{"formula": "atomic Cl adsorbed on Al-terminated Ni2Al3(10-11)", "xc": "detailed balance with unit sticking on r2SCAN+rVV10//rev-vdW-DF2", "remark": "the same calculation in rev-vdW-DF2 missed its lab check on binding energies", "log10 of the desorption rate constant in s⁻¹ (200 °C)": -32.8, "log10 of the desorption rate constant in s⁻¹ (300 °C)": -24.6, "log10 of the desorption rate constant in s⁻¹ (400 °C)": -18.9}